crystal & case & theory & remark & quadrupole coupling C_Q of ¹⁷O [MHz] & field-gradient asymmetry η \\
\hline
amorphous InGaZnO₄ generated with a cooling rate of 3 K/ps & O atom (bonded to 2 In and 1 Ga; 3.50 Å from the defect) at an O vacancy (charge +2; the missing O was bonded to 3 In; nearest metals In at 2.3 Å, In at 2.6 Å, In at 2.7 Å, Ga at 2.8 Å and Ga at 3.1 Å) & DFT (r2SCAN) & such values missed their lab check; a learned potential made the glass & 4.77 & 0.37 \\